Simulation summary

| Crystal | Case | Functional | Remark | Mean H-O ICOHP (added H bonded to 1 O) [eV] | Mean H-O bond order ICOBI (added H bonded to 1 O) |
|---|---|---|---|---|---|
| amorphous HfO2 with 6.7 OH per nm², after adsorbing 1.7 HCl per nm² | 1.20 nm² cell | r2SCAN+rVV10 | a rebuilt layer, which a real surface needn't reach; from a provisional projection; one patch of a glass that a learned potential made | -9.02 | 0.75 |